- a-InGaZnO (In:Ga:Zn = 3:1:2), O atom (bonded to 1 In and 3 Zn at 1.97 to 2.15 Å), no defects, quench #4: r2SCAN with semicore states (remark: such values missed their lab check; a learned potential made the glass) C_Q (e²qQ/h) of ¹⁷O 2.24 MHz
- O_i in a-In-Ga-Zn-O (In:Ga:Zn = 2:1:2), peroxide-type site, coordination in charge state 0: O_a (Ga 2.05 Å, In 2.24 Å), O_b (Ga 1.91 Å, In 2.21 Å), Fermi level: CBM, reference: ½O2: HSE06 (relaxed in HSE06) (remark: a learned potential made the glass; not checked against measurements, and a related check on crystals missed; one site in one model) E^f (q = 0) 1.06 eV, E^f (q = -1) 0.55 eV, E^f (q = -2) -0.41 eV
- formation of cyclo[C(CH2CH3)(O)CCCHCH]* and H* from cyclo[C(CH2CH3)(O)CHCCHCH]* on the Rh(211) facet: rev-vdW-DF2 r(C···H) of the scissile bond in the transition structure 1.55 angstrom, rigid-slab imaginary frequency at the first-order saddle point, given as a positive number 748 1/cm, net charge on the adsorbate at the saddle point (Bader partitioning) -0.78 e, ZPE correction to the forward barrier -0.14 eV
- O vacancy in amorphous Ga–Zn–O with a cation ratio Ga:Zn of 2:1, 168-atom model no. 2: HSE06 (remark: a learned potential made the glass; not checked against measurements; the RPA puts such levels lower in energy) (+2/0) charge transition level below the conduction band minimum, between the most stable site of each charge state 0.29 eV